Calculated properties

With r2SCAN+rVV10 shifted to the HSE06 gap, we obtain for C₂₂H₁₀F₆ [P2₁/c] a Abbe number of 7.2. With r2SCAN+rVV10 shifted to the HSE06 gap, we obtain for C7H8N2OS2 [P-1] a Abbe number of 4.8. With r2SCAN+rVV10 shifted to the HSE06 gap, we obtain for C₁₈H₁₄F₂N₂Si [P-1] a Abbe number of 6.5. With r2SCAN shifted to the HSE06 gap, we obtain for BaPd₂F₈ [C2/m] a Abbe number of 7.5. With r2SCAN+rVV10 shifted to the HSE06 gap, we obtain for C₁₁H₁₀Cl₂N₂O₄ [P-1] a Abbe number of 9.6. Calculations on Sr(N₃)F [P2₁/m] with r2SCAN shifted to the HSE06 gap yield a Abbe number of 34.